We ran DFT-r2SCAN on rhombohedral Ta₄Nb₂C₅ (R3̄m) and found that its bulk modulus is 305 GPa. We ran DFT-r2SCAN on the (11-1) surface of Ba4SrGe2N6 (Cc) and found that its surface energy is 0.67 J/m2. When rhombohedral NaSiN (R3m) is calculated with HSE06+D3, the volume is 12.0 Å³/atom. We ran r2SCAN+U on monoclinic ordered W₀.₅Mo₀.₅O₂ (P2/c) and found that its volume is 11.7 Å³/atom. We ran AMSET (r2SCAN's bands fitted to HSE06's, with spin-orbit coupling) on InGa12AlN14 (R3) and found that its mobility of holes at 300 K by AMSET is 115 cm²/(V s), its Seebeck coefficient with 10¹⁹ holes per cm³ at 300 K by AMSET is 416 μV/K, its mobility of holes at 300 K by AMSET along the second-best axis is 122 cm²/(V s), its rate at which polar phonons scatter holes in the pure crystal at 300 K is 10.8 per ps, its share of polar phonons in the pure crystal's scattering of holes at 300 K is 69 % and its ratio of the best axis's peak power factor with holes at 300 K by AMSET to the worst axis's at that doping is 1.0. We ran DFT-r2SCAN on Be2GeO4 (Pmn21) and found that its density is 3.95 g/cm³ and its cohesive energy is 5.68 eV/atom. In the lab, Be2GeO4 (R-3) shows a density of 3.868 g/cm³. We ran DFT-r2SCAN on the (001) tetragonal LiTiO₂ surface (I4₁/amd) and found that its work function is 2.27 eV. We ran DFT-r2SCAN on rhombohedral Mn₃Fe₃Si₂ (R3m) and found that its volume is 11.9 Å³/atom.